Computed values

crystal; symmetry; case; theory; ΔH_mix [meV per atom]; Ω (regular solution model) [eV per shared site]; calculated density [g cm⁻³]; departure of the cell volume from Vegard's law (positive if larger) [%]
Ta0.75Ti0.25B2; P6/mmm; random alloy; r²SCAN; -25.4; -0.406; 10.45; 0.1